Computed values

A (11-20)-oriented surface of cobalt aluminide (CoAl) [R-3m] (4.1 Å thin film) was studied in PBE, where its surface energy σ equals 1.90 J m-2. Within PBE, a (110)-oriented surface of zinc-blende scandium nitride [F-43m] (10.3 Å thin film) (remark: doubtful: it includes the strain energy of another functional's geometry) is found to have a surface energy σ of 1.54 J m-2. Within MACE-MPA-0 (machine-learned potential), a (010)-oriented surface of fergusonite lutetium tantalate [C2/c] (10.9 Å thin film) is found to have a surface energy σ of 1.26 J m-2. A (11-20)-oriented surface of HfZrTiN3 [P3m1] (7.8 Å thin film) was studied in optB88-vdW (remark: doubtful: it includes the strain energy of another functional's geometry), where its surface energy σ equals 2.96 J m-2. Within SevenNet-l3i5 (machine-learned potential), a (110)-oriented surface of c-boron nitride (5.1 Å thin film) is found to have a surface energy σ of 2.15 J m-2. Within PBE+D3, a (110)-oriented surface of GeSiO4 [C222_1] (5.1 Å thin film) (remark: doubtful: it includes the strain energy of another functional's geometry) is found to have a surface energy σ of 0.65 J m-2. Within PET-OMat-S (machine-learned potential), a (010)-oriented surface of CoMnP2 [Pmn2_1] (10.2 Å thin film) is found to have a surface energy σ of 2.23 J m-2. Within PET-OMAD-S (machine-learned potential), a (10-10)-oriented surface of wurtzite zinc telluride [P6_3mc] (3.8 Å thin film) is found to have a surface energy σ of 0.26 J m-2. Measurements on ZnTe (F-43m) find a surface energy of 0.56 J/m² ((110) face, fracture energy, fracture experiments). Within SevenNet-0 (machine-learned potential), a (001)-oriented surface of pyrite-type tin dioxide [Pa-3] (10.3 Å thin film) is found to have a surface energy σ of 1.30 J m-2. Within Buckingham (force field), a (010)-oriented surface of brookite (titanium dioxide) (13.8 Å thin film) is found to have a surface energy σ of 2.18 J m-2. When TiO2 (brookite, Pbca) is measured, the mean surface energy is 1 J/m² (calorimetry). Within PBE, a (110)-oriented surface of L10 iron palladium [P4/mmm] (9.4 Å thin film) (remark: doubtful: it includes the strain energy of another functional's geometry) is found to have a surface energy σ of 1.81 J m-2. A (111)-oriented surface of fluorite-type cobalt disilicide [Fm-3m] (18.6 Å thin film) was studied in PET-OMat-S (machine-learned potential), where its surface energy σ equals 1.27 J m-2. Within PBEsol, the (11-20) surface of La2CoNi [R3m] (8.1 Å film) (remark: doubtful: it includes the strain energy of another functional's geometry) is found to have a surface energy σ of 1.21 J m-2. A (100)-oriented surface of YSc4N5 [C2/m] (4.7 Å thin film) was studied in revPBE (remark: doubtful: it includes the strain energy of another functional's geometry), where its surface energy σ equals 3.07 J m-2. Within PBEsol, the (010) surface of TiNbSi4 [Amm2] (7.0 Å film) is found to have a surface energy σ of 2.06 J m-2. Within PBE, a (001)-oriented surface of rubidium fluoride (RbF) [Fm-3m] (10.9 Å thin film) is found to have a surface energy σ of 0.16 J m-2.